Simulation summary

With r2SCAN, we obtain for rhombohedral AcGaF₆(11-20) surface (R-3m, rhombohedral) (7.1 Å thick) a VBM depth below vacuum of 9.57 eV.

With MS0, we obtain for a two-dimensional crystal of trigonal InGeS₃ (P-31m, trigonal) (4 monolayers) a VBM depth below vacuum of 6.44 eV.

With N12-SX, we obtain for the (100) surface of CsLiCdTe2 (I-4m2) (4.6 Å film) a VBM depth below vacuum of 4.89 eV.

Calculations on orthorhombic Ga₂Al₃As₃Sb₂(010) surface (Imm2, orthorhombic) (8.3 Å thick) with PBEsol yield a VBM depth below vacuum of 4.79 eV.

Calculations on trigonal Ba₃Se₂Po(10-10) surface (P-3m1, trigonal) (12.3 Å thick) with optB88-vdW yield a VBM depth below vacuum of 3.97 eV.

Calculations on orthorhombic CsAlH₂(100) surface (Cmcm, orthorhombic) (8.9 Å thick) with r2SCAN yield a VBM depth below vacuum of 2.25 eV.

Calculations on a slab model of the (110) surface of MgScGa (with a thickness of about 9 Å) with BEEF-vdW yield a VBM depth below vacuum of 4.08 eV.

Calculations on rhombohedral Cs₄KH₅(11-20) surface (R-3m, rhombohedral) (8.6 Å thick) with N12-SX yield a VBM depth below vacuum of 3.43 eV.

Calculations on a two-dimensional crystal of triclinic SnAu₂F₈ (P-1, triclinic) (thickness 1 layer) with OFR2 yield a VBM depth below vacuum of 8.73 eV.

Calculations on Te substituting for Br in a sheet of CaOBr (1 in 8) with r2SCAN (remark: doubtful) yield a VBM depth below vacuum of 6.30 eV.

Calculations on a two-dimensional crystal of monoclinic Sb₄SeTe₅ (P2/m, monoclinic) (2 monolayers) with r2SCAN+D3(BJ) yield a VBM depth below vacuum of 4.88 eV.

With r2SCAN, we obtain for orthorhombic CsOsNO₃(010) surface (Pnma, orthorhombic) (3.6 Å thick) a VBM depth below vacuum of 7.01 eV.